Calculated properties

Compound & Symmetry & Case & measured & Theory & Result \\
\hline
orthorhombic indium gallium aluminum antimonide In2Ga2AlSb5 & C2221 & - & - & HSE & E_form -0.24 eV atom⁻¹ \\
trigonal Ba2CdZnO2S2 & P3m1 & - & - & r2SCAN+rVV10 & calculated direct band gap 2.588 eV \\
tetragonal sodium zinc antimonide NaZnSb & P4/nmm & biaxial ε∥ = +1.5%, (001) plane & - & LDA & near-Fermi-level density of states (DOS, window half-width ≈ 0.2 eV) 0.156 states/eV per atom; strain-induced change in total energy 2.733 meV per atom; mean biaxial stress (tension positive) 1.109 GPa \\
monoclinic aluminum indium nitride AlInN2 & P21/m & - & Al0.5In0.5N (alloy, wurtzite, P63mc): optical gap = 2.56 eV (film, sputtered on sapphire, degenerate n-type 10^20-10^21 cm-3, Burstein-Moss shifted) & rev-vdW-DF2 & calculated E_gap 0.00 eV \\